DFT results

Co4NiPt (space group Pmmm) / r²SCAN / sizes of spin moments (with spin-orbit coupling, Co): 2.02 μB / sizes of spin moments (with spin-orbit coupling, Ni): 0.81 μB / sizes of spin moments (with spin-orbit coupling, Pt): 0.38 μB / net spin moment (with spin-orbit coupling): 8.68 μB per formula unit
Ag2SnF8 (space group C2/m) / r²SCAN / sizes of spin moments (with spin-orbit coupling, Ag): 0.54 μB